formula & system & theory & remark & result \\
\hline
(101)-oriented alpha-cristobalite SiO2 with 4.9 Q3 Si-OH surface sites per nm² & band of the Si-O stretch of OH bonded to Hf and Si (one mode per cell) at the reacting site after the step O-H* + Hf(OEt)4 → O-Hf(OEt)3* + EtOH, 1.6 nm² supercell & PBEsol & not checked against measurements; the product may have lower forms & IR band intensity per simulation cell (electric field along the surface normal) 90 km/mol \\
H-covered Si(110) & band of the Ge-H stretch of GeH bonded to three Si (2 modes per cell) at the reacting site before the step H* + H* → H2(g) (at two top atoms that face each other across a trough (Ge-H and Ge-H)), 1.3 nm² cell & PBEsol & not checked against measurements & IR band intensity per simulation cell (electric field along the surface normal) 25 km/mol \\
bare Ru(0001) & band of the C-H stretch of CH bonded to two C and N (2 modes per cell) at the reacting site after the step SiH3(NiPr2) → SiH3* + NiPr2*, 1.0 nm² cell & r²SCAN+rVV10 & not checked against measurements; the product may have lower forms & IR band intensity per simulation cell (electric field along the surface normal) 40 km/mol \\
β-Si3N4(0001) functionalized with OH at 6.0/nm² and NH at 6.0/nm² & band of the O-H stretch of hydrogen-bonded OH bonded to Si (one mode per cell) at the reacting site after the step O-H* + HfCl4 → O-HfCl3* + HCl, 1.5 nm² supercell & PBEsol & not checked against measurements; the product may have lower forms; rough, from few k-points & IR band intensity per simulation cell (sum over both field directions parallel to the surface) 1200 km/mol \\